{"formula": "surface reaction AlCl3(ads) → AlCl2(ads) + Cl(ads) on Al/Sc-terminated Al3Sc(111) with 10.3 Sc adatoms per nm²", "case": "lateral cell area: 1.16 nm²", "xc": "harmonic transition-state theory on r2SCAN+rVV10//rev-vdW-DF2", "remark": "the same calculation in rev-vdW-DF2 missed its lab check on clean surfaces' barriers; may include the slab's own magnetism; the program warned about an electronic state; an adsorbed state may be short-lived; it may split as it lands; the surface itself rearranges; may be too fast, as any rise to the separated fragments isn't counted", "log10 of the forward rate constant in s⁻¹ (200 °C)": 10.6, "log10 of the forward rate constant in s⁻¹ (300 °C)": 11.0, "log10 of the forward rate constant in s⁻¹ (400 °C)": 11.3}
{"formula": "the aqueous cleavage of the Si-Br bond of Si(SiH3)3-Br (a cluster model of silicon after a halogen's etch) by acid hydrolysis with H3O⁺", "case": "no further explicit waters, etchant at 1 mol/L, direct path with no adduct", "xc": "LC-ωPBE-D3(BJ)/SMD//B3LYP-D4", "remark": "this method missed its lab check; the change with temperature is unreliable; with so few waters the barrier may be far off", "log10 of the Eyring rate per bond in s⁻¹ (80 °C, 1 mol/L of etchant)": -18.9, "log10 of the Eyring rate per bond in s⁻¹ (160 °C, 1 mol/L of etchant)": -14.2}
{"formula": "F⁻-induced Si-O bond rupture with NH4⁺ present in the Si(OSiH3)(OH)F-OSiH3 cluster model of SiO2 in aqueous media", "case": "associative route in 1 M pre-associated etchant with 3 extra explicit solvent waters", "xc": "LC-ωPBE-D3(BJ)/SMD//B3LYP-D4", "remark": "this method missed its lab check; the change with temperature is unreliable", "log10 of the Eyring rate per bond in s⁻¹ (80 °C, 1 mol/L of preassociated etchant)": 0.2}
{"formula": "Mo(110) surface with a 1/2 ML (2×1) oxygen overlayer in threefold sites", "case": "Cl atom (bonded to 3 Mo of the surface) of reacted WCl5 (split into Cl4W (on Mo and O) and Cl (on Mo)), surface coverage 0.89 nm⁻²", "xc": "r2SCAN ΔSCF on r2SCAN+rVV10 geometries", "remark": "not checked against measurements; other products may be lower", "core-level Cl 2p3/2 binding-energy shift (relative to Cl bonded to H in gaseous HCl, after adding the adsorbate-free surface's work function) [eV]": -3.43, "initial-state part of the Cl 2p3/2 shift (relative to Cl bonded to H in gaseous HCl, after adding the adsorbate-free surface's work function) [eV]": 0.89, "final-state (screening) part of the Cl 2p3/2 shift (relative to Cl bonded to H in gaseous HCl, after adding the adsorbate-free surface's work function) [eV]": -4.32}